DFT results

Compound & Space group & System & Method & Remark & Result \\
\hline
a-InGaZnO (In:Ga:Zn = 4:1:1) & - & In atom (neighbours O at 2.14, 2.18, 2.19, 2.22, 2.24 and 2.38 Å; nearest metal Zn at 3.00 Å; 4.98 Å from the defect) at an O vacancy (charge +1; the missing O was bonded to 2 In and 1 Ga; nearest metals In at 1.5 Å, Ga at 2.6 Å, In at 2.7 Å, Zn at 3.2 Å and In at 4.7 Å) & LAK on r2SCAN geometries & not checked against measurements; a learned potential made the glass; the isotropic part lacks core polarization; this form is never the stable one in HSE06 & isotropic ¹¹⁵In hyperfine coupling 51.1 MHz; principal ¹¹⁵In hyperfine value (smallest in size) 48.7 MHz; principal ¹¹⁵In hyperfine value (middle in size) 48.9 MHz; principal ¹¹⁵In hyperfine value (largest in size) 55.8 MHz \\
amorphous SiO$_2$ surface with an OH density of 4.1 nm⁻² & - & etch step (*O)3SiF + HF(g) + H2O(g) → (*O)2SiF2 + *OH + H2O(g) (HF breaking the Si-O back bond, with H2O as the proton's relay), at a site where one Si atom starts bonded to F at 1.59, O at 1.60, O at 1.62, O at 1.63 Å, 1.45 nm² cell & ωB97M-V//r2SCAN+rVV10 with a CCSD(T) cluster correction & r2SCAN+rVV10 missed its lab check on barriers; a higher saddle may lie on the way; one patch of a glass that a learned potential made; one site of one small amorphous model; the reference surface relaxed to a lower form; the surface is metastable, as it has a lower form & activation barrier (from the adsorbed state) 0.84 eV; transition-state energy (relative to the separated reactants) -0.34 eV; reverse barrier (from the adsorbed products) 1.26 eV \\
a free-standing (001) film of 6 cation layers cut from tetragonal (P42/nmc) HfO2 & - & indexed on a 3.6 × 3.6 × 5.2 Å cell, with 2 NH3 taken up on each face per 25 Å² cell & HSE06 on r2SCAN+rVV10 geometries & not checked against measurements; it may have no barrier to the lower form; only metastable & surface energy (mean of both faces, relative to the crystal and free NH3 at 0 K) 0.66 J/m2; energy relative to the bulk monoclinic (P21/c) phase and free NH3 at 0 K 328.0 meV per cation; energy change from the bare film (per NH3 taken up, negative if favorable) -0.535 eV \\
Ga-Zn-O in the amorphous phase (Ga:Zn at. ratio 1:2) & - & Ga atom (bonded to 4 O; 3.77 Å from the defect) at an O vacancy (charge +2; the missing O was bonded to 1 Ga and 3 Zn; nearest metals Ga at 2.1 Å, Zn at 2.2 Å, Zn at 2.4 Å, Zn at 3.1 Å and Zn at 3.1 Å) & r²SCAN & not checked against measurements; a learned potential made the glass; without the cell's charged background, about 0.2 eV higher per unit of positive charge; with the core hole its sign may differ & initial-state Ga 1s binding-energy shift (relative to its element's mean in the defect-free film) 0.58 eV; initial-state Ga 1s binding-energy shift (relative to the same atom without the defect) 0.18 eV \\
diamond cubic Si & - & nitrogen-aluminum pair (N$_\text{Si}$–Al$_\text{Si}$), charge -1, spin 1/2, about Cs symmetry, nucleus: Al with 1 N at 1.95 Å and 3 Si at 2.45 to 2.50 Å, part of the defect, 3.67 Å from the atom with the most spin & HSE & the isotropic part lacks core polarization & principal ²⁷Al hyperfine value (smallest in size) -4.15 MHz; principal ²⁷Al hyperfine value (middle in size) -5.48 MHz; principal ²⁷Al hyperfine value (largest in size) -6.18 MHz \\
BI* on Mo(321) & - & - & r2SCAN+rVV10//rev-vdW-DF2 & the same calculation in rev-vdW-DF2 missed its lab check; some starts fell apart, so it may be short-lived & formation energy (against BH3(g), HI(g) and H2(g)) -2.67 eV \\
threefold-coordinated Ge atom with three O neighbors and a dangling bond in the vicinity of the nitrided-GeO$_2$/Ge(001) interface & - & 5.1 Å into the amorphous GeO2 from interface 1, total charge 0, reaction: Ge• + H2 → Ge-H + H & LC-ωPBE & one path at one site in one model; not checked against measurements & energy of the initial state relative to the neutral dangling bond alone and H2 in the gas 0.11 eV; reaction energy from separated reactants to separated products 0.82 eV \\
fragmentation of adsorbed SiICH$_2$CHCH$_2$ into CH$_2$CHCH$_2$ and SiI adspecies on Si-terminated CoSi$_2$(111) & - & - & harmonic transition-state theory on optB88-vdW//rev-vdW-DF2 & the same calculation in rev-vdW-DF2 missed its lab check on barriers & log10 of the forward rate constant in s⁻¹ (200 °C) 0.7; log10 of the forward rate constant in s⁻¹ (300 °C) 2.9; log10 of the forward rate constant in s⁻¹ (400 °C) 4.5; log10 of the backward rate constant in s⁻¹ (300 °C, per site at unit coverages) 4.6 \\
the reaction SiBrI* → SiI* + Br* on Si-terminated C49-TiSi2(021) (axes a < c < b) & - & - & harmonic transition-state theory on optB88-vdW//rev-vdW-DF2 & the same calculation in rev-vdW-DF2 missed its lab check on barriers; the surface itself rearranges & log10 of the forward rate constant in s⁻¹ (200 °C) 10.8; log10 of the forward rate constant in s⁻¹ (300 °C) 11.1; log10 of the forward rate constant in s⁻¹ (400 °C) 11.3; log10 of the backward rate constant in s⁻¹ (300 °C, per site at unit coverages) 4.9 \\
low-density amorphous InGaZnO$_4$ (4.75 g/cm³) & - & O atom (bonded to 1 In, 1 Ga and 1 Zn at 1.86 to 2.21 Å), defect-free, quenched sample 8 & r²SCAN & such values missed their lab check; a learned potential made the glass & quadrupole coupling C_Q of ¹⁷O 5.86 MHz; field-gradient asymmetry η 0.79 \\
AlH$_2$⁺ + H + 2e⁻ channel in electron ionization of gaseous AlH$_3$ & - & - & r2SCAN-D4//ωB97X-D3(BJ) & not checked against measurements & thermochemical threshold energy at 0 K 10.69 eV \\
one V atom on free-standing monolayer 1T-ZrS2 with one S vacancy in the upper face & - & - & rev-vdW-DF2 on r2SCAN+rVV10 geometries & not checked against measurements; assumes that the spin changes freely & barrier to pass through the sheet from where it lands (from above) 1.38 eV; barrier to pass through the sheet from where it lands (from below) 2.38 eV \\
indium aluminum nitride InAl$_7$N$_8$ & Cm, No. 8 & substitutional nickel impurity at the indium site, an ordered alloy & r²SCAN & - & distance from the Ni atom to its nearest neighbour, N (charge +2) 1.85 Å; displacement of the Ni atom from the lattice site (charge +2) 0.04 Å; distance from the Ni atom to its nearest neighbour, N (charge +1) 1.88 Å; displacement of the Ni atom from the lattice site (charge +1) 0.01 Å; distance from the Ni atom to its nearest neighbour, N (charge 0) 1.93 Å; displacement of the Ni atom from the lattice site (charge 0) 0.01 Å \\
a-InGaZnO (In:Ga:Zn = 3:1:1) & - & H atom (neighbours Zn at 1.73 Å (which has 3 O), In at 1.90 Å (5 O); nearest O at 2.74 and 2.83 Å) at an O vacancy holding one H (charge 0; as H on metal; the missing O was bonded to 3 In; nearest metals In at 1.9 Å, In at 2.1 Å, In at 2.5 Å, Zn at 2.6 Å and In at 3.6 Å) & LAK on r2SCAN geometries & not checked against measurements; a learned potential made the glass; this form is never the stable one in HSE06 & isotropic ¹H hyperfine coupling 117 MHz; principal ¹H hyperfine value (smallest in size) 113 MHz; principal ¹H hyperfine value (middle in size) 115 MHz; principal ¹H hyperfine value (largest in size) 123 MHz \\
zinc-blende BN & - & substitutional copper impurity at the boron site, in its lowest form at each charge & HSE & not checked against measurements & change in formation energy at a hydrostatic volume change of -1.5% (charge 0) 333 meV; change in formation energy at a hydrostatic volume change of +1.5% (charge 0) -325 meV; change in formation energy at -2% biaxial strain in the (001) plane in the most favourable orientation (charge 0) 547 meV; change in formation energy at +2% biaxial strain in the (001) plane in the most favourable orientation (charge 0) -770 meV; change in formation energy at -1% strain under uniaxial stress along [110] in the most favourable orientation (charge 0) 137 meV; change in formation energy at +1% strain under uniaxial stress along [110] in the most favourable orientation (charge 0) -253 meV \\
4H-SiC & - & substitutional cadmium impurity at the silicon site, 4H polytype, hexagonal (h) Si site, charge -2 & HSE06 (partly with r2SCAN force constants) + T-matrix & not checked against measurements; the defect's scattering is probably a little low; a weak resonance can come from the cell's size; from a small supercell, whose images affect the defect strongly & resonant phonon-scattering frequency 4.1 THz \\
pristine Si$_{0.5}$Ge$_{0.5}$(100) with tilted dimers in a p(2×2) arrangement & - & Ge2H6 adsorbed, 1.22 nm² cell & optB88-vdW//r2SCAN+rVV10 & not checked against measurements; one random arrangement of the alloy & molecular adsorption energy (negative if bound) -0.69 eV \\
beta-Si3N4 & P63/m & interstitial O, neutral, averaged over directions & HSE06 (partly with r2SCAN force constants) + T-matrix and Boltzmann transport & the same calculation in r2SCAN missed its lab check; this method makes the pure crystal's conductivity far too high; a defect's relative effect may be much too large & threshold defect concentration (lowering the lattice thermal conductivity at 300 K by 10%) 1.4e+19 cm⁻³; threshold defect concentration (lowering the lattice thermal conductivity at 300 K by 50%) 2.7e+20 cm⁻³ \\
reaction of Ir(CH$_2$CHCH$_2$)(CO)$_3$ with HCOOH to form Ir(HCOO)(CO)$_3$ and CH$_3$CHCH$_2$ in the gas phase & - & - & ωB97X-D3(BJ) & - & Ir-C distance (reacting bond in the first reactant) 2.13 Å; Ir-C Mayer bond order (reacting bond in the first reactant) 1.79; Hirshfeld charge on the Ir in the first reactant 0.07 e; H-O distance (reacting bond in the second reactant) 0.97 Å; H-O Mayer bond order (reacting bond in the second reactant) 0.95 \\
oxygen vacancy (V_O) in the vicinity of the HfO$_2$/Si(001) interface & - & 3.2 Å into the amorphous HfO2 from interface 2, the lower (001) face of Si against HfO2, at a site bonded to 3 Hf, Fermi level at the VBM of Si, against O2 molecules & r²SCAN & one site in one model; not checked against measurements & formation energy (charge +1) 6.03 eV; formation energy (charge 0) 6.91 eV \\
[ReO$_2$(O$_2$)(OH)(H$_2$O)] dissolved in water & - & roughly octahedral, singlet, ligand bound by 2 O; ligand, in any protonation state: peroxide & B3LYP-D4/C-PCM with no outer waters & - & highest harmonic wavenumber 3822 cm-1 \\
gas-phase reaction Ru(EtCp)(dmpd) + HF → Ru(dmpd)F + EtCpH & - & dmpd: 2,4-dimethylpentadienyl & transition-state theory on r2SCAN-D4//PBE0-D3(BJ) & not checked against measurements; the saddle lies below the separated products; the barrier from the reactants' complex may be much higher & log10 of the rate per molecule in s⁻¹ under 100 Pa of the co-reactant (200 °C) -10.3; log10 of the rate per molecule in s⁻¹ under 100 Pa of the co-reactant (300 °C) -6.8; log10 of the rate per molecule in s⁻¹ under 100 Pa of the co-reactant (400 °C) -5.1 \\
splitting of adsorbed SiCl$_2$N(C(CH$_3$)(NCH$_3$))(CH$_3$) into surface-bound SiCl$_2$ and N,N'-dimethylacetamidinate fragments on the NiSi(111) face terminated by both nickel and silicon & - & Me-amd: N,N'-dimethylacetamidinate & harmonic transition-state theory on r2SCAN+rVV10//rev-vdW-DF2 & the same calculation in rev-vdW-DF2 missed its lab check on barriers & log10 of the forward rate constant in s⁻¹ (200 °C) 6.7; log10 of the forward rate constant in s⁻¹ (300 °C) 7.9; log10 of the forward rate constant in s⁻¹ (400 °C) 8.8; log10 of the backward rate constant in s⁻¹ (300 °C, per site at unit coverages) 4.6 \\
Sn-O bond-breaking step in wet etching of a tin-oxo resist by aqueous H$_2$SO$_4$ (cluster model Sn(CH$_3$)(OH)$_2$-OSn(OH)$_2$CH$_3$) & - & 3 further explicit waters, etchant at 1 mol/L, its parts already together, a path on which the metal first binds the new group & r2SCAN-D4/SMD//B3LYP-D4 & this method missed its lab check; the change with temperature is unreliable; the metal has fewer neighbors than in many solids, so may react far more easily than its film; the metal may hold too few waters; ωB97M-V's barriers on metals are below measured ones; forms with a further bridge, which can be much lower, were left out & log10 of the Eyring rate per bond in s⁻¹ (80 °C, 1 mol/L of preassociated etchant) 8.4; log10 of the Eyring rate per bond in s⁻¹ (160 °C, 1 mol/L of preassociated etchant) 9.1 \\